r²SCAN+rVV10 gives filled skutterudite Fe$_{4}$LaP$_{12}$ ((001) plane strained biaxially by +2.25%, remaining dimensions unchanged) a mean in-plane stress σ$_{∥}$ (positive = tensile) of 8.512 GPa.